Computed values

boron carbide (B13C2); r2SCAN; magnetic moment 0.00 Bohr magnetons per atom
YGaF6 [R-3]; HSE06; calculated direct band gap 9.23 eV
PbTiSnO6 [P21/c]; HSE06; calculated VBM–CBM gap 2.97 eV
NaW3Se3 [P63/m]; r2SCAN+rVV10; V/N 20.9 Å^3/atom
CaNi4In [F-43m]; r2SCAN; ρ 7.61 g cm⁻³; ΔE vs. competing phases 22 meV per atom; E_coh per atom 4.02 eV/atom; DOS at the Fermi level 0.59 per eV per atom
CaCu2Sn [Fm-3m], (311) slab; r2SCAN; work function φ 3.11 eV
PdCrO4 [C2/c]; r2SCAN+U; E_f -1.24 eV/atom
Cd2TeSe [R3m]; the study of doping limits (r2SCAN+rVV10, against HSE06's band edges); EF − EV at the p-type doping limit -0.30 eV; n-type doping limit (E_CBM − EF) -0.73 eV